Task: estimate the r²SCAN+rVV10 shifted to the HSE06 gap result for C30H28S2 in P-1.
Answer: zero-frequency electronic refractive index 1.99, optical dielectric constant 3.96, RI at 589 nm 2.23, birefringence in the long-wavelength limit 0.865, birefringence at 589 nm 1.348 and lowest photon energy with direct absorption coefficient α_dir ≥ 1 μm⁻¹ 2.86 eV